DFT results

When the (100) surface plane of AgGaS4Zn2 in I-42m, no. 121 (13.7 Å thick layer) is calculated with HISS, the theoretical VBM–CBM gap is 2.82 eV.
When a neutral vacant silicon site (Va_Si) (site 1 of 3) in Ca2CoPt3Si4 in P-4m2, no. 115 (30-atom host supercell, chemical potentials taken from the elemental phases) is calculated with HSE06 hybrid DFT (remark: doubtful: it includes the strain energy of another functional's geometry), the formation energy E_f is 1.17 eV.